Simulation summary

Q: What does PBE give for IrCo2 in P3m1 (at 1.5 GPa)?
A: The D(E) averaged from about 0.4 eV below to about 0.4 eV above E_F is 1.154 states/eV per atom and the maximum local spin moment is 1.711 μB.

Q: What does PBE give for Nb2S5 in Pmmn, no. 59 (at p = 4 GPa)?
A: The D(E) averaged from about 0.4 eV below to about 0.4 eV above E_F is 0.311 states/eV per atom.

Q: What does PBEsol give for AgRu in Pmmn, no. 59?
A: The D(E) averaged from about 0.4 eV below to about 0.4 eV above E_F is 0.985 states/eV per atom and the energy relative to the ordered P-6m2 structure is -101.7 meV atom⁻¹.

Q: What does LDA give for TaW2HfS8 in P-6m2, no. 187?
A: The D(E) averaged from about 0.4 eV below to about 0.4 eV above E_F is 0.272 states/eV per atom.

Task: estimate the r2SCAN+D3(BJ)-ATM result for W3ReS8 in Pmm2 (+1.2% uniaxial strain along [001]).
Answer: D(E) averaged from about 0.4 eV below to about 0.4 eV above E_F 0.207 states/eV per atom, strain energy 1.543 meV atom⁻¹ and uniaxial normal stress (compression negative) 2.271 GPa

Q: What does LDA give for Li8VO6 in R-3, no. 148 (remark: doubtful)?
A: The D(E) averaged from about 0.4 eV below to about 0.4 eV above E_F is 0.245 states/eV per atom and the spin polarisation of the electronic states near the Fermi level is 97.79 %.

Q: What does PBE give for ZrMo3Fe3Si6 in Cmm2, no. 35 (at p = 15 GPa) (remark: not the ground state)?
A: The D(E) averaged from about 0.4 eV below to about 0.4 eV above E_F is 0.665 states/eV per atom, the spin polarisation of the electronic states near the Fermi level is -6.94 % and the maximum local spin moment is 1.755 μB.

Q: What does r2SCAN give for Ti3MoN2 in Pc, no. 7?
A: The D(E) averaged from about 0.4 eV below to about 0.4 eV above E_F is 0.536 states/eV per atom.

Task: estimate the LDA result for Pb5Ge11 in P3m1, no. 156 ((0001) in-plane biaxial strain of +1%) (remark: doubtful: the k-mesh, or the interpolation on it, may be too coarse).
Answer: D(E) averaged from about 0.4 eV below to about 0.4 eV above E_F 0.217 states/eV per atom

Q: What does RPBE give for FeCoNi2 in Pmm2?
A: The D(E) averaged from about 0.4 eV below to about 0.4 eV above E_F is 0.849 states/eV per atom, the spin polarisation of the electronic states near the Fermi level is -57.27 % and the maximum local spin moment is 2.876 μB.

Task: estimate the PBEsol result for Sn3C2Ge in P3m1 (-1.2% biaxial strain in the (0001) plane).
Answer: D(E) averaged from about 0.4 eV below to about 0.4 eV above E_F 0.221 states/eV per atom and average in-plane normal stress (+ tensile, − compressive) -2.099 GPa

Task: estimate the PBEsol result for cubic perovskite SrFeO3 in Pm-3m (spins ferromagnetic).
Answer: D(E) averaged from about 0.4 eV below to about 0.4 eV above E_F 0.244 states/eV per atom, spin polarisation of the electronic states near the Fermi level -29.00 % and maximum local spin moment 2.810 μB
When SrFeO3 (cubic perovskite, Pm-3m) is measured, the ordered moment is 2.7 μB (for Fe, 77 K, stoichiometric, helical order).